First-principles data

MoWTaHf (Pm) by PET-OMat-S (machine-learned potential) => shear modulus (Hill average) 54.93 GPa, Young's modulus (Hill average) 150.2 GPa, Poisson's ratio (Hill average) 0.368, longitudinal speed of sound in a polycrystal 4.186 km/s, transverse speed of sound in a polycrystal 1.915 km/s, elastic Debye temperature 246.5 K